{"compound": "CsRbHCl", "space_group": "R3m, no. 160", "method": "r²SCAN", "m_e* [mₑ]": 0.52}
{"compound": "SbBiTeSe2", "space_group": "Cm, no. 8", "method": "rVV10", "remark": "doubtful", "m_e* [mₑ]": 0.12}
{"compound": "KRb3Tl4S4", "space_group": "P3m1, no. 156", "method": "LDA", "m_e* [mₑ]": 0.28}
{"compound": "ScIn3O6", "space_group": "R3, no. 146", "method": "HLE16", "m_e* [mₑ]": 0.37}
{"compound": "In2AlGaSe4", "space_group": "C2, no. 5", "method": "vdW-DF2", "m_e* [mₑ]": 0.38}
{"compound": "Na2Mg2PSb", "space_group": "P4mm, no. 99", "method": "TASK", "m_e* [mₑ]": 0.46}
{"compound": "FrLi3S2", "space_group": "P-3m1, no. 164", "method": "r²SCAN", "m_e* [mₑ]": 0.41}
{"compound": "Sc2InAl2N5", "space_group": "C2/m, no. 12", "method": "PBEsol", "m_e* [mₑ]": 0.55}
{"compound": "Cs3KAg4O4", "space_group": "P1", "method": "PBEsol", "m_e* [mₑ]": 1.47}
{"compound": "MgScGaO4", "space_group": "Imma", "method": "PBEsol", "m_e* [mₑ]": 0.40}
{"compound": "LiGaC", "space_group": "F-43m, no. 216", "method": "r²SCAN", "m_e* [mₑ]": 0.29}
{"compound": "KLiMg2Bi2", "space_group": "P4mm", "method": "LAK", "m_e* [mₑ]": 0.07}
{"compound": "Ga2BP3", "space_group": "P3m1, no. 156", "method": "PBEsol", "m_e* [mₑ]": 0.38}
{"compound": "Ga5Al3P8", "space_group": "R3m, no. 160", "method": "r²SCAN", "m_e* [mₑ]": 0.40}
{"compound": "FrScTe2", "space_group": "P63/mmc, no. 194", "method": "rVV10", "m_e* [mₑ]": 0.57}
{"compound": "ScAgS2", "space_group": "P-3m1, no. 164", "method": "PBEsol", "m_e* [mₑ]": 0.36}
{"compound": "Cs2NaInBr5Cl", "space_group": "I4mm, no. 107", "method": "r²SCAN", "m_e* [mₑ]": 0.37}
{"compound": "Hg2AlGa3Se4", "space_group": "Cm", "method": "mTASK", "m_e* [mₑ]": 0.43}
{"compound": "NaSrRhF6", "space_group": "P312, no. 149", "method": "r2SCAN-L", "remark": "doubtful", "m_e* [mₑ]": 5.10}
{"compound": "Ge2BO3Br", "space_group": "P321, no. 150", "method": "optB88-vdW", "remark": "doubtful", "m_e* [mₑ]": 1.14}
{"compound": "ScInAlN3", "space_group": "P3m1, no. 156", "method": "LDA (VWN)", "m_e* [mₑ]": 0.52}
{"compound": "In2Ga3As2Sb3", "space_group": "Imm2, no. 44", "method": "HSE06", "remark": "doubtful: the gap is so narrow that the bands may be inverted", "m_e* [mₑ]": 0.02}
{"compound": "Zn2La2CuAgP4", "space_group": "Cm", "method": "HSE12", "remark": "doubtful", "m_e* [mₑ]": 0.33}
{"compound": "LaBiO2S", "space_group": "P3m1", "method": "PBEsol", "m_e* [mₑ]": 0.55}
{"compound": "K3MgCdBiO6", "space_group": "C2, no. 5", "method": "r2SCAN+rVV10", "m_e* [mₑ]": 0.42}
{"compound": "Ca3In3S3ICl2", "space_group": "Cm, no. 8", "method": "mTASK", "remark": "doubtful", "m_e* [mₑ]": 1.02}
{"compound": "Tl2SrPbBr6", "space_group": "R3", "method": "r2SCAN+rVV10", "m_e* [mₑ]": 0.98}
{"compound": "NaAg3Sr2S4", "space_group": "Cm, no. 8", "method": "BEEF-vdW", "m_e* [mₑ]": 0.21}
{"compound": "BeZnSn2Sb3P", "space_group": "P1", "method": "HSE06", "m_e* [mₑ]": 0.18}
{"compound": "NaYIn2Cl6", "space_group": "R3, no. 146", "method": "PBEsol", "m_e* [mₑ]": 1.06}
{"compound": "SrP4", "space_group": "P21/c, no. 14", "method": "OFR2", "m_e* [mₑ]": 1.14}
{"compound": "SrSnHgO2Cl2", "space_group": "Cm, no. 8", "method": "r²SCAN", "m_e* [mₑ]": 0.88}